When Pb substituting for Al (site 1 of 3) in Hf2CoAl8 (Cmmm) (1 in 24) is calculated with r²SCAN, the density of states within about 0.4 eV of the Fermi level is 0.353 states/eV per atom.
When a neutral Pd interstitial in Y2Rh3PdIn2 (P3m1) (32-atom cell) is calculated with r2SCAN+rVV10, the density of states within about 0.4 eV of the Fermi level is 0.533 states/eV per atom.